Computed values

Formula	Space group	Case	Theory	Result
tetragonal tungsten monosulfide	I41md	-	hybrid DFT (HSE06)	lowest optical phonon at the zone centre (negative if imaginary) 34.65 cm⁻¹
tetragonal SrCu2SiS4	I-42m	-	DFT (PBEsol)	lowest optical phonon at the zone centre (negative if imaginary) 60.72 cm⁻¹; mean electronic relative permittivity 7.426; mean lattice thermal conductivity at 300 K 1.160 W/(m K); lattice thermal conductivity across the c axis at 300 K 1.378 W/(m K); lattice thermal conductivity along the c axis at 300 K 0.723 W/(m K); mean lattice thermal conductivity at 300 K with a single isotope of each element 1.161 W/(m K)
Cs2GeP2	Ibam	-1.2% biaxial strain in the (100) plane	r²SCAN+SOC	computed band gap 1.43 eV
hexagonal LaAlSi	P-6m2	-	HISS	density of states within about 0.2 eV of the Fermi level 0.170 states/eV per atom